HSE06-D3(BJ)//r2SCAN+rVV10 run on H-covered 2×1 reconstruction of diamond(001), neutral Si atom on C's site, surface cell area 1.01 nm² (remark: r2SCAN+rVV10 missed its lab check) finished: E_seg(9→6), negative = favourable = -0.03 eV
rev-vdW-DF2//r2SCAN+rVV10 run on clean strained Si(001)-(2×1), ε∥ = +3.0%, neutral Pb atom on Si's site, surface cell area 2.51 nm² (remark: r2SCAN+rVV10 missed its lab check) finished: E_seg(9→6), negative = favourable = -0.03 eV
r2SCAN+rVV10 run on 2×1-reconstructed silicon (001) surface passivated with hydrogen, neutral In atom on Si's site, 2.36 nm² surface cell (remark: this method missed its lab check) finished: E_seg (9th → 6th atomic layer), negative when favorable = -0.03 eV, segregation energy from the ninth atomic layer to the top atomic layer, with that site's H gone to the gas as ½ H2 (negative if favourable) = -0.63 eV